compound, case, method, remark, result
free pair of neutral sodium and antimony atoms, "lowest state found, referenced to the free atoms", scalar-relativistic r2SCAN, not checked against measurements, interaction potential at an internuclear distance of 1.8 Å 4.948 eV; interaction potential at an internuclear distance of 2 Å 2.194 eV; interaction potential at an internuclear distance of 2.2 Å 0.489 eV; interaction potential at an internuclear distance of 2.4 Å -0.538 eV; interaction potential at an internuclear distance of 2.6 Å -1.050 eV
an isolated pair of neutral Ge and Rb atoms, "lowest electronic state found, relative to the separate atoms", scalar-relativistic ωB97M-V, not checked against measurements, interaction potential at an internuclear distance of 0.3 Å 7680.0 eV; interaction potential at an internuclear distance of 0.35 Å 5152.7 eV; interaction potential at an internuclear distance of 0.4 Å 3604.1 eV; interaction potential at an internuclear distance of 0.45 Å 2569.1 eV; interaction potential at an internuclear distance of 0.5 Å 1883.8 eV; interaction potential at an internuclear distance of 0.6 Å 1072.1 eV
free pair of neutral palladium and cesium atoms, "lowest state found, referenced to the free atoms", scalar-relativistic MP2, "not checked against measurements; less sure, as one determinant describes the pair poorly", interaction potential at an internuclear distance of 0.7 Å 1140.6 eV; interaction potential at an internuclear distance of 0.8 Å 705.5 eV
an isolated pair of neutral Si and Lu atoms, "lowest electronic state found, relative to the separate atoms", scalar-relativistic ωB97M-V, not checked against measurements, interaction potential at an internuclear distance of 1.2 Å 48.49 eV; interaction potential at an internuclear distance of 1.3 Å 31.20 eV; interaction potential at an internuclear distance of 1.4 Å 20.14 eV; interaction potential at an internuclear distance of 1.5 Å 12.95 eV; interaction potential at an internuclear distance of 1.6 Å 8.190 eV; interaction potential at an internuclear distance of 1.8 Å 2.734 eV
an isolated pair of neutral In and Bi atoms, "lowest electronic state found, relative to the separate atoms", scalar-relativistic LDA, not checked against measurements, interaction potential at an internuclear distance of 0.4 Å 8822.3 eV; interaction potential at an internuclear distance of 0.45 Å 6190.9 eV; interaction potential at an internuclear distance of 0.5 Å 4498.8 eV; interaction potential at an internuclear distance of 0.6 Å 2538.7 eV; interaction potential at an internuclear distance of 0.7 Å 1475.1 eV; interaction potential at an internuclear distance of 0.8 Å 887.0 eV
free pair of neutral magnesium and tungsten atoms, "lowest state found, referenced to the free atoms", scalar-relativistic r2SCAN, not checked against measurements, interaction potential at an internuclear distance of 0.25 Å 8435.2 eV; interaction potential at an internuclear distance of 0.3 Å 5356.3 eV; interaction potential at an internuclear distance of 0.35 Å 3568.9 eV; interaction potential at an internuclear distance of 0.4 Å 2479.7 eV; interaction potential at an internuclear distance of 0.45 Å 1773.2 eV; interaction potential at an internuclear distance of 0.5 Å 1287.7 eV
free pair of neutral zinc and xenon atoms, "lowest state found, referenced to the free atoms", scalar-relativistic ωB97M-V, not checked against measurements, interaction potential at an internuclear distance of 0.7 Å 769.7 eV; interaction potential at an internuclear distance of 0.8 Å 467.7 eV; interaction potential at an internuclear distance of 0.9 Å 285.9 eV; interaction potential at an internuclear distance of 1 Å 178.4 eV; interaction potential at an internuclear distance of 1.1 Å 114.8 eV; interaction potential at an internuclear distance of 1.2 Å 76.06 eV
free pair of neutral nitrogen and magnesium atoms, "lowest state found, referenced to the free atoms", scalar-relativistic MP2, not checked against measurements, interaction potential at an internuclear distance of 0.07 Å 10907.6 eV; interaction potential at an internuclear distance of 0.1 Å 6479.4 eV; interaction potential at an internuclear distance of 0.125 Å 4547.4 eV; interaction potential at an internuclear distance of 0.15 Å 3353.9 eV; interaction potential at an internuclear distance of 0.2 Å 2033.8 eV; interaction potential at an internuclear distance of 0.25 Å 1341.6 eV
free pair of neutral chlorine and copper atoms, "lowest state found, referenced to the free atoms", scalar-relativistic PBE0, not checked against measurements, interaction potential at an internuclear distance of 0.5 Å 946.6 eV; interaction potential at an internuclear distance of 0.6 Å 521.0 eV; interaction potential at an internuclear distance of 0.7 Å 284.3 eV; interaction potential at an internuclear distance of 0.8 Å 162.2 eV; interaction potential at an internuclear distance of 0.9 Å 96.95 eV; interaction potential at an internuclear distance of 1 Å 59.85 eV
free pair of neutral hydrogen and lanthanum atoms, "lowest state found, referenced to the free atoms", scalar-relativistic LDA, not checked against measurements, interaction potential at an internuclear distance of 0.25 Å 744.9 eV; interaction potential at an internuclear distance of 0.3 Å 498.4 eV; interaction potential at an internuclear distance of 0.35 Å 347.2 eV; interaction potential at an internuclear distance of 0.4 Å 251.4 eV; interaction potential at an internuclear distance of 0.45 Å 187.9 eV; interaction potential at an internuclear distance of 0.5 Å 143.6 eV
free pair of neutral niobium and tellurium atoms, "lowest state found, referenced to the free atoms", scalar-relativistic r2SCAN, not checked against measurements, interaction potential at an internuclear distance of 0.8 Å 613.8 eV; interaction potential at an internuclear distance of 0.9 Å 386.1 eV; interaction potential at an internuclear distance of 1 Å 253.4 eV; interaction potential at an internuclear distance of 1.1 Å 170.1 eV; interaction potential at an internuclear distance of 1.2 Å 115.1 eV; interaction potential at an internuclear distance of 1.3 Å 78.21 eV
free pair of neutral oxygen and hafnium atoms, "lowest state found, referenced to the free atoms", scalar-relativistic PBE0, not checked against measurements, interaction potential at an internuclear distance of 0.5 Å 843.1 eV; interaction potential at an internuclear distance of 0.6 Å 459.4 eV; interaction potential at an internuclear distance of 0.7 Å 253.8 eV